* Cu2MgSiSe2S2 (C2): r2SCANh computed direct gap Eg^dir 2.42 eV, computed band gap with SOC 2.41 eV, density 4.13 g/cm³, formation energy with respect to competing phases 2 meV atom⁻¹
* GaSCl (Pca21): r2SCAN+rVV10 computed direct gap Eg^dir 3.77 eV